{"compound": "stibnite Sb2S3", "space_group": "Pnma", "system": "sheet, 1 layer", "method": "DFT-LDA", "E_vac − E_CBM [eV]": 4.4}
{"compound": "HfSb", "space_group": "No. 198", "method": "DFT (r2SCAN)", "DOS within ~0.4 eV of EF [states/eV per atom]": 0.387}
{"compound": "Ca₄LuB₃O₁₀", "space_group": "No. 8", "method": "hybrid DFT (HSE06)", "calculated largest Eg near the Fermi energy [eV]": 6.177, "calculated energy gap between occupied and unoccupied states [eV]": 6.177}
{"compound": "Ti₅Ir₆Zn(001) slab", "space_group": "No. 71", "system": "18.5 Å thick", "method": "PET-OMat-S (machine-learned potential)", "E_surf [J m⁻²]": 2.3}
{"compound": "SrSnS₂F(100) slab", "space_group": "No. 129", "system": "5.8 Å thick", "method": "hybrid DFT (HSE06)", "calculated E_gap [eV]": 0.0}
{"compound": "Ag₂CdSiSeTe₃(010) slab", "space_group": "No. 8", "system": "8.8 Å thick", "method": "HISS+SOC", "remark": "doubtful: it includes the strain energy of another functional's geometry", "E_surf [J m⁻²]": 0.4}
{"compound": "InGa₃N₃As(010) slab", "space_group": "No. 8", "system": "5.2 Å thick", "method": "optB88-vdW", "E_vac − E_CBM [eV]": 5.0}
{"compound": "Sr₂Pb(001) slab", "space_group": "No. 62", "system": "20.2 Å thick", "method": "r2SCAN+SOC", "remark": "doubtful: it includes the strain energy of another functional's geometry", "E_surf [J m⁻²]": 0.5}
{"compound": "BaLaTe2", "space_group": "R-3m", "system": "(11-20) surface, 11.6 Å film", "method": "MACE-MPA-0 (machine-learned potential)", "E_surf [J m⁻²]": 0.6}
{"compound": "Ga₅N₃S₃", "space_group": "No. 25", "method": "PET-OMAD-S (machine-learned potential)", "θD^el [K]": 479.2}
{"compound": "LaNb2O6", "space_group": "C2/m", "method": "SevenNet-l3i5 (machine-learned potential)", "enthalpy of formation [eV atom⁻¹]": -2.8}
{"compound": "Sr₂ZnPBi", "space_group": "No. 36", "method": "MACE-MPA-0+D3(BJ) (machine-learned potential)", "Hill-averaged shear modulus GH [GPa]": 22.40, "Hill-averaged Young's modulus [GPa]": 57.15, "Hill-averaged Poisson ratio": 0.276}
{"compound": "Ru₃Sn₂S₂", "space_group": "No. 166", "system": "neutral Sn vacancy (6-fold site), 28-atom supercell, elemental reference states", "method": "DFT (r2SCAN)", "defect formation enthalpy ΔHf [eV]": 3.0}
{"compound": "Ga₄N₃As", "space_group": "No. 6", "system": "Si incorporated on the As sublattice, substitution level 1/4", "method": "DFT (PBEsol)", "DOS within ~0.4 eV of EF [states/eV per atom]": 0.090}
{"compound": "Zn₂PAt(110) slab", "space_group": "No. 122", "system": "8.5 Å thick", "method": "DFT (r2SCAN)", "VBM depth below vacuum [eV]": 5.9}
{"compound": "Sr₃Au₂Ga₄(010) slab", "space_group": "No. 12", "system": "9.0 Å thick", "method": "DFT (r2SCAN)", "E_surf [J m⁻²]": 0.9}
{"compound": "In4GaP2As3", "space_group": "C2", "system": "(100) surface, 14.0 Å film", "method": "DFT (r2SCAN)", "VBM depth below vacuum [eV]": 4.7}
{"compound": "CaNiGa₂(001) slab", "space_group": "No. 63", "system": "17.2 Å thick", "method": "optPBE-vdW", "DOS within ~0.2 eV of EF [states/eV per atom]": 0.513}
{"compound": "Ca₂Rh₂SnSiN₂", "space_group": "No. 11", "method": "hybrid DFT (HSE06)", "DOS within ~0.4 eV of EF [states/eV per atom]": 0.144}
{"compound": "NbCo₄Cu", "space_group": "No. 216", "method": "vdW-DF", "DOS within ~0.4 eV of EF [states/eV per atom]": 1.280, "spin polarization near EF [%]": -47.96, "maximum site-projected spin moment [μ_B]": 0.857}
{"compound": "SrNiSi₂(112̄0) slab", "space_group": "No. 160", "system": "5.8 Å thick", "method": "DFT (PBEsol)", "DOS within ~0.2 eV of EF [states/eV per atom]": 0.588}
{"compound": "Hf₁₀Ga₆C", "space_group": "No. 162", "system": "neutral Ga self-interstitial, 34-atom supercell, elemental reference states", "method": "PET-OMat-S (machine-learned potential)", "defect formation enthalpy ΔHf [eV]": 0.3}
{"compound": "TeO₂", "space_group": "No. 19", "system": "Mn incorporated on the Te sublattice, substitution level 1/8", "method": "SCAN", "remark": "doubtful: it includes the strain energy of another functional's geometry", "substitution energy [eV]": -1.2}
{"compound": "YGa4ScN6", "space_group": "C2/m", "method": "BEEF-vdW", "effective mass of electrons [m_0]": 0.15}
{"compound": "Ga₂Al₂PAs₃", "space_group": "No. 25", "method": "HSEsol", "calculated E_gap [eV]": 1.9}
{"compound": "VMoSi₂Ge₂", "space_group": "No. 39", "method": "DFT-LDA", "DOS within ~0.4 eV of EF [states/eV per atom]": 0.330, "VMoGe₄–VMoSi₄ mixing energy (Cmme endmembers as reference) [meV/atom]": 28.65}
{"compound": "Y₂HfGa₂", "system": "(100) thin film, thickness: approx. 14 Å, indexing: ordered cell, substitution: In for outermost Ga", "method": "hybrid DFT (HSE06)", "electron work function [eV]": 3.5}
{"compound": "BaLa₂Zn₃", "space_group": "No. 123", "system": "neutral Zn vacancy (13-fold site), 24-site supercell", "method": "hybrid DFT (HSE06)", "DOS within ~0.4 eV of EF [states/eV per atom]": 0.744}
{"compound": "Sc₃Ru₂Cu(110) slab", "space_group": "No. 123", "system": "4.5 Å thick", "method": "vdW-DF-C09", "calculated E_gap [eV]": 0.0}
{"compound": "TiSiO₄(001) slab", "space_group": "No. 113", "system": "5.7 Å thick", "method": "hybrid DFT (HSE06)", "VBM depth below vacuum [eV]": 8.7}
{"compound": "MoRu6Al5", "space_group": "Immm", "method": "DFT (r2SCAN)", "DOS within ~0.4 eV of EF [states/eV per atom]": 0.492}
{"compound": "Ti₂Ir(100) slab", "space_group": "No. 139", "system": "7.6 Å thick", "method": "mBEEF", "DOS within ~0.2 eV of EF [states/eV per atom]": 0.952}